Calculated properties

- gaseous CrBr4⁺, cation of: chromium tetrabromide: ωB97M-V//ωB97X-D3(BJ) (remark: a ground state's spin is unsure) ground-state spin multiplicity (2S + 1) 2